| compound | space group | theory | remark | ΔE vs. Cmmm order [meV/atom] |
|---|---|---|---|---|
| B2 MoTa | - | r2SCAN | - | -91.05 |
| WV | R-3m | MACE-MPA-0 (machine-learned potential) | - | 2.723 |
| TeSe₃ | Fmmm | LAK | doubtful: it includes the strain energy of another functional's geometry | -14.68 |
| InYN₂ | P2₁/m | r2SCAN | doubtful: it includes the strain energy of another functional's geometry | 2.957 |
| SnSi₃O₈ | Immm | HSE06 | doubtful: it includes the strain energy of another functional's geometry | 10.12 |
| B2 WMo | Pm-3m | PET-OMat-S (machine-learned potential) | - | -7.097 |
| NbW | R-3m | PBEsol | doubtful: it includes the strain energy of another functional's geometry | 1.800 |
| Ti₃HfO₈ | Immm | r2SCAN | doubtful: it includes the strain energy of another functional's geometry | 1.678 |